Calculated properties

1. K<sub>3</sub>OsTa<sub>2</sub>O<sub>12</sub>B<sub>2</sub> (space group Ima2, orthorhombic): HSE06 computed energy band gap 2.32 eV
2. Ca3ScAlSb4 (space group P-43n): r2SCAN formation energy per atom -0.98 eV atom⁻¹
3. AlAgV<sub>2</sub> (space group I4/mmm, tetragonal): r2SCAN atomic volume 15.8 Å3/atom
4. ScCr2N2 (space group R-3m), no spin: r2SCAN formation energy per atom -0.82 eV atom⁻¹